DFT results

| formula | symmetry | system | method | remark | result |
|---|---|---|---|---|---|
| SnGeSi6 | P3m1 | 1 + 1 superlattice | HSE06 | doubtful: the step to a band edge, which was taken from another method's bands, may not hold here | theoretical band gap 0.41 eV |
| Ru2GeSi | P21 | - | PBE | - | volume 14.0 Å³ per atom |